Computed values

Task: estimate the r2SCAN-D4/SMD//B3LYP-D4 with 12 explicit outer waters result for the aqueous equilibrium [Bi(NH3)2(H2O)6]³⁺ ⇌ [Bi(NH3)2(OH)(H2O)3]²⁺ + 2 H2O + H⁺ (remark: the same calculation in ωB97M-V/SMD missed its lab check; the method's mean absolute error on like measurements is 2.6 log units).
Answer: acid ionization constant (pK_a) at 25 °C 0.8

Q: What does PBE0-D3(BJ)/SMD//B3LYP-D4 with no outer waters and a literature proton hydration energy give for the loss of H⁺ from the neutral complex [Ta(H3SiO4)(OH)4(H2O)] to give [TaO(H3SiO4)(OH)3(H2O)]⁻ in water (ligand, in any protonation state: silicate) (remark: the same calculation in ωB97M-V/SMD missed its lab check; the method's mean absolute error on like measurements is 4.1 log units)?
A: The acid ionization constant (pK_a) at 25 °C is 7.1.

Task: estimate the ωB97M-V/SMD//B3LYP-D4 with 12 explicit outer waters plus a DLPNO-CCSD(T) correction found without them result for [VO2(H3PO4)(H2O)3]⁺(aq) = [VO2(H2PO4)(H2O)3](aq) + H⁺(aq) (ligand, in any protonation state: phosphate) (remark: the same calculation in ωB97M-V/SMD missed its lab check; the method's mean absolute error on like measurements is 1.9 log units; a species often fell apart among outer waters).
Answer: acid ionization constant (pK_a) at 25 °C -2.9

Task: estimate the r2SCAN-D4/SMD//B3LYP-D4 with no outer waters and a literature proton hydration energy result for the reaction [Hf(C4H3O6)(OH)(H2O)3](aq) ⇌ [Hf(C4H3O6)(OH)2(H2O)]⁻(aq) + H2O + H⁺(aq) (ligand, in any protonation state: L-tartrate) (remark: the same calculation in ωB97M-V/SMD missed its lab check; the method's mean absolute error on like measurements is 4.0 log units).
Answer: acid ionization constant (pK_a) at 25 °C 1.6

Q: What does r2SCAN-D4/SMD//B3LYP-D4 with no outer waters and a literature proton hydration energy give for the ionization of neutral MoO2Cl(OH)(H2O)2 in water yielding the MoO3Cl⁻ anion, H⁺ and 2 H2O (remark: the same calculation in ωB97M-V/SMD missed its lab check; the method's mean absolute error on like measurements is 4.0 log units)?
A: The acid ionization constant (pK_a) at 25 °C is -3.2.

Task: estimate the ωB97M-V/SMD//B3LYP-D4 with 12 explicit outer waters result for the aqueous equilibrium [Ga(C2H7O7P2)(H2O)4]²⁺ ⇌ [Ga(C2H6O7P2)(H2O)4]⁺ + H⁺ (ligand, in any protonation state: 1-hydroxyethane-1,1-diphosphonate) (remark: this method missed its lab check; the method's mean absolute error on like measurements is 1.6 log units).
Answer: acid ionization constant (pK_a) at 25 °C -2.2 and ΔrG° at 25 °C -12.7 kJ mol⁻¹

Task: estimate the DLPNO-CCSD(T)/CBS//B3LYP-D4 plus ωB97M-V/SMD solvation with no outer waters and a literature proton hydration energy result for Si(C2H4NO2)2(OH)2(aq) + H2O = Si(C2H4NO2)2(OH)3⁻ + H⁺ (ligand, in any protonation state: glycinate) (remark: the same calculation in ωB97M-V/SMD missed its lab check; the method's mean absolute error on like measurements is 4.4 log units).
Answer: acid ionization constant (pK_a) at 25 °C 16.3

Q: What does PBE0-D3(BJ)/SMD//B3LYP-D4 with 12 explicit outer waters give for the dissociation of aqueous C5H12NO2S⁺ into H⁺ and C5H11NO2S (ligand, in any protonation state: L-methioninate) (remark: the method's mean absolute error on like measurements is 1.6 log units)?
A: The acid ionization constant (pK_a) at 25 °C is -0.2.

Q: What does ωB97M-V/C-PCM//B3LYP-D4 with no outer waters and a literature proton hydration energy give for [Sr(H2PO4)(H2O)7]⁺(aq) = [Sr(HPO4)(H2O)7](aq) + H⁺(aq) (ligand, in any protonation state: phosphate) (remark: the same calculation in ωB97M-V/SMD missed its lab check)?
A: The acid ionization constant (pK_a) at 25 °C is 6.4.

Task: estimate the PBE0-D3(BJ)/SMD//B3LYP-D4 with 12 explicit outer waters result for the aqueous hydrolysis step [Si(C3H2O4)(OH)3]⁻ + H2O → [Si(C3H2O4)(OH)4]²⁻ + H⁺ (ligand, in any protonation state: malonate) (remark: the same calculation in ωB97M-V/SMD missed its lab check; the method's mean absolute error on like measurements is 2.2 log units; a species often fell apart among outer waters).
Answer: acid ionization constant (pK_a) at 25 °C 8.9

Q: What does LC-ωPBE-D3(BJ)/SMD//B3LYP-D4 with no outer waters and a literature proton hydration energy give for the proton dissociation step [Ge(H2O)4]^2+ <=> [Ge(OH)(H2O)3]^+ + H^+ in water (remark: the same calculation in ωB97M-V/SMD missed its lab check; the method's mean absolute error on like measurements is 4.1 log units)?
A: The acid ionization constant (pK_a) at 25 °C is -7.5.

Q: What does LC-ωPBE-D3(BJ)/SMD//B3LYP-D4 with no outer waters and a literature proton hydration energy give for the ionization equilibrium NH2OH ⇌ H⁺ + NH2O⁻ (aqueous) (ligand, in any protonation state: hydroxylamine) (remark: the same calculation in ωB97M-V/SMD missed its lab check; the method's mean absolute error on like measurements is 3.8 log units)?
A: The acid ionization constant (pK_a) at 25 °C is 27.2.

Task: estimate the ωB97M-V/C-PCM//B3LYP-D4 with no outer waters and a literature proton hydration energy result for the aqueous equilibrium [GeCl2(OH)2(H2O)] ⇌ [GeCl2(OH)3]⁻ + H⁺ (remark: the same calculation in ωB97M-V/SMD missed its lab check).
Answer: acid ionization constant (pK_a) at 25 °C -5.9

Q: What does PBE0-D3(BJ)/SMD//B3LYP-D4 with 12 explicit outer waters give for the aqueous equilibrium [Co(C3H4N2)(H2O)5]²⁺ ⇌ [Co(C3H4N2)(OH)(H2O)4]⁺ + H⁺ (ligand, in any protonation state: imidazole) (remark: the same calculation in ωB97M-V/SMD missed its lab check; the method's mean absolute error on like measurements is 2.2 log units)?
A: The acid ionization constant (pK_a) at 25 °C is 8.2.

Task: estimate the ωB97M-V/SMD//B3LYP-D4 with 12 explicit outer waters result for the loss of H⁺ from the neutral complex [MoO2(C2H4NO2)(OH)(H2O)] to give [MoO3(C2H4NO2)(H2O)]⁻ in water (ligand, in any protonation state: glycinate) (remark: this method missed its lab check; the method's mean absolute error on like measurements is 1.6 log units).
Answer: acid ionization constant (pK_a) at 25 °C 0.3 and ΔrG° at 25 °C 1.5 kJ mol⁻¹

Q: What does r2SCAN-D4/SMD//B3LYP-D4 with 12 explicit outer waters give for the loss of H⁺ from the neutral complex [Zr(C2H3O2)(OH)3(H2O)2] to give [Zr(C2H3O2)(OH)4(H2O)]⁻ in water (ligand, in any protonation state: acetate) (remark: the same calculation in ωB97M-V/SMD missed its lab check; the method's mean absolute error on like measurements is 2.6 log units)?
A: The acid ionization constant (pK_a) at 25 °C is 5.9.

Task: estimate the LC-ωPBE-D3(BJ)/SMD//B3LYP-D4 with no outer waters and a literature proton hydration energy result for the aqueous equilibrium [Cu(C4H5O6)(H2O)5]⁺ ⇌ [Cu(C4H4O6)(H2O)3] + 2 H2O + H⁺ (ligand, in any protonation state: L-tartrate) (remark: the same calculation in ωB97M-V/SMD missed its lab check; the method's mean absolute error on like measurements is 4.1 log units).
Answer: acid ionization constant (pK_a) at 25 °C -2.4

Task: estimate the ωB97M-V/C-PCM//B3LYP-D4 with no outer waters and a literature proton hydration energy result for the aqueous equilibrium [SnF2(OH)2(H2O)2] ⇌ [SnF2(OH)3(H2O)]⁻ + H⁺ (remark: the same calculation in ωB97M-V/SMD missed its lab check).
Answer: acid ionization constant (pK_a) at 25 °C 0.7

Task: estimate the ωB97M-V/C-PCM//B3LYP-D4 with no outer waters and a literature proton hydration energy result for the ionization equilibrium C6H9NO6 ⇌ H⁺ + C6H8NO6⁻ (aqueous) (ligand, in any protonation state: nitrilotriacetate) (remark: the same calculation in ωB97M-V/SMD missed its lab check).
Answer: acid ionization constant (pK_a) at 25 °C 1.8

Task: estimate the PBE0-D3(BJ)/SMD//B3LYP-D4 with 12 explicit outer waters result for the loss of H⁺ from the neutral complex [Sb(C3H2O4)(OH)(H2O)2] to give [Sb(C3H2O4)(OH)2(H2O)]⁻ in water (ligand, in any protonation state: malonate) (remark: the same calculation in ωB97M-V/SMD missed its lab check; the method's mean absolute error on like measurements is 2.2 log units).
Answer: acid ionization constant (pK_a) at 25 °C 5.6

Q: What does r2SCAN-D4/SMD//B3LYP-D4 with no outer waters and a literature proton hydration energy give for the aqueous equilibrium [Ge(H3SiO4)(OH)3] + H2O ⇌ [Ge(H3SiO4)(OH)4]⁻ + H⁺ (ligand, in any protonation state: silicate) (remark: the same calculation in ωB97M-V/SMD missed its lab check; the method's mean absolute error on like measurements is 4.0 log units)?
A: The acid ionization constant (pK_a) at 25 °C is 7.0.

Task: estimate the r2SCAN-D4/SMD//B3LYP-D4 with 12 explicit outer waters result for the proton dissociation step [Mg(NH2OH)(H2O)5]^2+ <=> [Mg(NH2OH)(OH)(H2O)4]^+ + H^+ in water (ligand, in any protonation state: hydroxylamine) (remark: the same calculation in ωB97M-V/SMD missed its lab check; the method's mean absolute error on like measurements is 2.6 log units).
Answer: acid ionization constant (pK_a) at 25 °C 6.0

Task: estimate the ωB97M-V/SMD//B3LYP-D4 with 12 explicit outer waters result for the proton dissociation step [Pt(H2O)4]^2+ <=> [Pt(OH)(H2O)3]^+ + H^+ in water (remark: this method missed its lab check; the method's mean absolute error on like measurements is 1.6 log units).
Answer: acid ionization constant (pK_a) at 25 °C 2.1 and ΔrG° at 25 °C 11.9 kJ mol⁻¹

Task: estimate the PBE0-D3(BJ)/SMD//B3LYP-D4 with 12 explicit outer waters result for [CrF2(H2O)4]⁺(aq) = [CrF2(OH)(H2O)3](aq) + H⁺(aq) (remark: the same calculation in ωB97M-V/SMD missed its lab check; the method's mean absolute error on like measurements is 2.2 log units).
Answer: acid ionization constant (pK_a) at 25 °C 2.1